- tetragonal WAl [P4/nmm, #129]: r2SCAN magnetic moment 0.00 μ_B/atom
- Ba2SiSb4 [I-42d], temperature: 300, carriers: electrons, doping: 19: AMSET, without screening, in r²SCAN with spin-orbit coupling μe (AMSET, 300 K) 35 cm² V⁻¹ s⁻¹, S (AMSET, ne = 10¹⁹ cm⁻³, T = 300 K) -328 uV/K, maximum n-type power factor at 300 K (AMSET) 11.0 μW/(cm K²)
- orthorhombic palladium disulfide: r²SCAN+rVV10 magnetic moment 0.00 μ_B/atom
- rhombohedral Sr4IrO6 [R-3c, #167], (10-10) facet: r2SCAN specific surface energy 1.11 J/m²
- johachidolite (CaAlB3O7): Boltzmann equation in r²SCAN fraction of the phonon thermal conductivity carried by interband tunneling at 300 K (r2SCAN BTE) 7.28 %, κph anisotropy ratio (max/min, 300 K, r2SCAN-BTE) 1.24, r2SCAN phonon thermal conductivity κph in the direction of poorest heat conduction at 300 K 8.90 W/(m·K), mean phonon Γ/ω at 300 K (r2SCAN BTE) 1.45 %, BTE-calculated mean phonon thermal conductivity κph at 300 K using the r²SCAN functional 10.09 W/(m·K)
- monoclinic CoAsTe [P21/c, #14]: r²SCAN+rVV10 rigidity modulus 86 GPa, tensile modulus 207 GPa
- tetragonal BaGa4 [I4/mmm, #139], (100) facet: r²SCAN+rVV10 specific surface energy 0.92 J/m²
- tetragonal HfTa5Al2 [P-4m2, #115]: r2SCAN formation energy from the elements -0.12 eV/atom
- rhombohedral BiMgO3 [R3, #146]: r²SCANh volume 12.5 Å³ per atom
- rhombohedral GeC3Cl [R32, #155]: r2SCAN magnetic moment 0.00 μ_B/atom
- NbMoN [P4/mmm]: r2SCAN ρ 8.98 g/cc, atomization energy per atom 6.40 eV/atom, total density of states (TDOS) at EF 0.474 per eV per atom
- Y2Te3 [Immm], temperature: 300, bands: hse06, carriers: electrons, doping: 19: strained cells' levels (r²SCAN, without spin-orbit coupling) electron deformation potential 4.1 eV